Simulation summary

1. Cs2 Te3 Zr1 (space group Cmcm): r2SCAN+rVV10 cesium 5p occupation number per atom 6.0, DOS-weighted average of E − E_VBM over occupied Cs 5p states -8.76 eV, zirconium 4d occupation number per atom 2.8, tellurium 5s occupation number per atom 1.8, DOS-weighted average of E − E_VBM over occupied Te 5s states -10.32 eV, tellurium 5p occupation number per atom 4.8
2. Ba4RhCu2Zn (space group P-6m2): r2SCAN+rVV10 barium 5p occupation number per atom 6.0, barium 5p band centre (filled states only, Fermi level at zero) -14.11 eV, rhodium 4d occupation number per atom 8.9, rhodium 4d band centre (filled states only, Fermi level at zero) -1.76 eV, copper 3d occupation number per atom 9.8, copper 3d band centre (filled states only, Fermi level at zero) -2.97 eV
3. NiAuSb4 (space group P21/c): r2SCAN meta-GGA antimony 5p occupation number per atom 3.3, antimony 5p band centre (filled states only, Fermi level at zero) -3.40 eV
4. VWN (space group P4/nmm): r2SCAN meta-GGA vanadium 3d occupation number per atom 3.6, vanadium 3d band centre (filled states only, Fermi level at zero) -2.82 eV, tungsten 5d occupation number per atom 4.8, tungsten 5d band centre (filled states only, Fermi level at zero) -2.69 eV, nitrogen 2p occupation number per atom 4.1, nitrogen 2p band centre (filled states only, Fermi level at zero) -5.71 eV
5. As1 B2 Mn5 (space group I4/mcm): r2SCAN meta-GGA arsenic 4p occupation number per atom 3.8, arsenic 4p band centre (filled states only, Fermi level at zero) -5.27 eV
6. Cu3 Ge4 Pd1 Y2 (space group P-4m2): r2SCAN meta-GGA yttrium 4d occupation number per atom 2.1, yttrium 4d band centre (filled states only, Fermi level at zero) -2.69 eV, palladium 4d occupation number per atom 9.3, palladium 4d band centre (filled states only, Fermi level at zero) -3.70 eV, copper 3d occupation number per atom 9.7, copper 3d band centre (filled states only, Fermi level at zero) -3.73 eV
7. ordered GeTe0.8Se0.2 (space group I4/mmm): r2SCAN+rVV10 germanium 4s occupation number per atom 1.9, DOS-weighted average of E − E_VBM over occupied Ge 4s states -7.76 eV, germanium 4p occupation number per atom 2.1, tellurium 5s occupation number per atom 1.8, DOS-weighted average of E − E_VBM over occupied Te 5s states -11.74 eV, tellurium 5p occupation number per atom 4.1
8. C18H4F10O6 (space group Aea2): r2SCAN+rVV10 fluorine 2p occupation number per atom 5.2, DOS-weighted average of E − E_VBM over occupied F 2p states -5.98 eV
9. As2 Cu5 O10 (space group P-1): r2SCAN meta-GGA oxygen 2p occupation number per atom 5.1, DOS-weighted average of E − E_VBM over occupied O 2p states -4.21 eV
10. Gd4 N2 S1 Se2 (space group C2/m): r2SCAN meta-GGA selenium 4p occupation number per atom 4.7, DOS-weighted average of E − E_VBM over occupied Se 4p states -1.80 eV, sulfur 3p occupation number per atom 4.7, DOS-weighted average of E − E_VBM over occupied S 3p states -2.86 eV
11. Br4 Cl4 Hg2 Pd1 Rb2 (space group C2/m): r2SCAN+rVV10 rubidium 4p occupation number per atom 6.0, DOS-weighted average of E − E_VBM over occupied Rb 4p states -9.48 eV, mercury 5d occupation number per atom 9.9, DOS-weighted average of E − E_VBM over occupied Hg 5d states -6.22 eV, palladium 4d occupation number per atom 8.8, DOS-weighted average of E − E_VBM over occupied Pd 4d states -1.51 eV
12. Mn3 Sc2 Si1 (space group P63/mmc): r2SCAN meta-GGA scandium 3d occupation number per atom 1.9, scandium 3d band centre (filled states only, Fermi level at zero) -1.67 eV, manganese 3d occupation number per atom 5.7, manganese 3d band centre (filled states only, Fermi level at zero) -2.75 eV, silicon 3p occupation number per atom 3.5, silicon 3p band centre (filled states only, Fermi level at zero) -3.37 eV
13. F7 Ni1 Rb3 (space group P4/mbm): r2SCAN+U rubidium 4p occupation number per atom 6.0, DOS-weighted average of E − E_VBM over occupied Rb 4p states -7.82 eV, nickel 3d occupation number per atom 7.7, DOS-weighted average of E − E_VBM over occupied Ni 3d states -4.89 eV, fluorine 2p occupation number per atom 5.6, DOS-weighted average of E − E_VBM over occupied F 2p states -2.68 eV
14. Cm(NO3)(SO4)·3H2O (space group P21/m): r2SCAN+rVV10 nitrogen 2p occupation number per atom 1.8, DOS-weighted average of E − E_VBM over occupied N 2p states -8.41 eV, hydrogen 1s occupation number per atom 0.4, DOS-weighted average of E − E_VBM over occupied H 1s states -7.15 eV, Cm 6d orbital occupancy per atom 1.1, occupied Cm 6d band center relative to the VBM -4.21 eV
15. Ba1 F7 Sb1 (space group P-1): r2SCAN meta-GGA barium 5p occupation number per atom 5.9, DOS-weighted average of E − E_VBM over occupied Ba 5p states -9.03 eV, antimony 5s occupation number per atom 0.6, DOS-weighted average of E − E_VBM over occupied Sb 5s states -8.34 eV, antimony 5p occupation number per atom 0.8, DOS-weighted average of E − E_VBM over occupied Sb 5p states -5.32 eV
16. C21H15F2NO (space group P21): r2SCAN+rVV10 carbon 2p occupation number per atom 2.7, DOS-weighted average of E − E_VBM over occupied C 2p states -4.70 eV, hydrogen 1s occupation number per atom 0.7, DOS-weighted average of E − E_VBM over occupied H 1s states -5.49 eV, oxygen 2p occupation number per atom 4.1, DOS-weighted average of E − E_VBM over occupied O 2p states -4.38 eV
17. Cr1 La4 O1 Se6 (space group Pmn21): r2SCAN meta-GGA lanthanum 5d occupation number per atom 1.4, DOS-weighted average of E − E_VBM over occupied La 5d states -3.51 eV, lanthanum 4f occupation number per atom 0.2, DOS-weighted average of E − E_VBM over occupied La 4f states -2.66 eV, chromium 3d occupation number per atom 4.7, DOS-weighted average of E − E_VBM over occupied Cr 3d states -2.09 eV
18. Li3Fe2HP4O14 (space group P-1): r2SCAN+U iron 3d occupation number per atom 6.2, DOS-weighted average of E − E_VBM over occupied Fe 3d states -3.21 eV, hydrogen 1s occupation number per atom 0.4, DOS-weighted average of E − E_VBM over occupied H 1s states -8.86 eV, phosphorus 3p occupation number per atom 1.1, DOS-weighted average of E − E_VBM over occupied P 3p states -6.58 eV
19. Ba1 Co1 O8 P2 (space group R-3): r2SCAN+U barium 5p occupation number per atom 6.0, DOS-weighted average of E − E_VBM over occupied Ba 5p states -10.14 eV, cobalt 3d occupation number per atom 6.9, DOS-weighted average of E − E_VBM over occupied Co 3d states -3.66 eV, phosphorus 3p occupation number per atom 1.0, DOS-weighted average of E − E_VBM over occupied P 3p states -4.91 eV
20. Ag1 Ba3 Bi6 Se13 (space group P21/m): r2SCAN+rVV10 bismuth 6p occupation number per atom 2.3, selenium 4p occupation number per atom 4.8, selenium 4p band centre (filled states only, Fermi level at zero) -2.10 eV
21. Ru3 S8 (space group R-3): r2SCAN meta-GGA ruthenium 4d occupation number per atom 7.0, ruthenium 4d band centre (filled states only, Fermi level at zero) -2.55 eV, sulfur 3p occupation number per atom 4.2, sulfur 3p band centre (filled states only, Fermi level at zero) -4.52 eV
22. Au2 F8 Ra1 (space group I-4): r2SCAN meta-GGA gold 5d occupation number per atom 8.6, DOS-weighted average of E − E_VBM over occupied Au 5d states -2.51 eV, fluorine 2p occupation number per atom 5.6, DOS-weighted average of E − E_VBM over occupied F 2p states -2.53 eV
23. Ni9Ge4B2 (space group I-42m): r2SCAN meta-GGA nickel 3d occupation number per atom 8.9, nickel 3d band centre (filled states only, Fermi level at zero) -2.45 eV, germanium 4s occupation number per atom 1.5, germanium 4s band centre (filled states only, Fermi level at zero) -9.83 eV, germanium 4p occupation number per atom 3.0, germanium 4p band centre (filled states only, Fermi level at zero) -4.61 eV
24. Y2Pd3Ge4 (space group Cmce): r2SCAN meta-GGA yttrium 4d occupation number per atom 2.2, yttrium 4d band centre (filled states only, Fermi level at zero) -2.68 eV, palladium 4d occupation number per atom 9.2, palladium 4d band centre (filled states only, Fermi level at zero) -3.77 eV, germanium 4s occupation number per atom 1.4, germanium 4s band centre (filled states only, Fermi level at zero) -8.88 eV